Calculated properties

According to rev-vdW-DF2, the band of the antisymmetric Si-H stretch of SiH3 bonded to Ge (4 modes per cell) at the reacting site after the step Si2H6(g) → SiH3* + SiH3* (at neighbouring atoms of two dimers in one row (bare Ge and bare Ge)) on Si(001)-2×1 with all other surface sites capped by H (2.4 nm² cell) (remark: the product may have lower forms) has an avg. bond length (stretching bonds) of 1.496 Å.

According to r2SCAN+rVV10, the band of the antisymmetric N-H stretch of weakly hydrogen-bonded NH2 bonded to Hf and Si (one mode per cell) at the reacting site after the step N-H* + Hf(OMe)4 → N-Hf(OMe)3* + MeOH on β-Si3N4(0001) with 6.0 NH2/nm² and 6.0 NH/nm² (1.5 nm² cell) (remark: the product may have lower forms) has an avg. bond length (stretching bonds) of 1.011 Å, a Cartesian spring constant between the bonded atoms along the internuclear axis of 41.8 eV/Å² and a HB length (H...N) of 2.30 Å.